First-principles data

Compound; Space group; System; Functional; Result
trigonal Mg2Hg2S3Se; P3m1, no. 156; -; PBEsol+D3; ΔH_f -0.82 eV per atom
Ba2Bi3; Immm; -; r²SCAN+D3(BJ); mean density of states in a window of roughly ±0.2 eV centred on E_F 0.419 states/eV per atom
rhombohedral B3N2As; R32, no. 155; fixed B3N2P cell; SCAN0; calculated E_g (direct) 3.427 eV
tetragonal CaIn3Zn; I4mm, no. 107; -; r²SCAN; electrical resistivity at 300 K 12.8 micro-ohm cm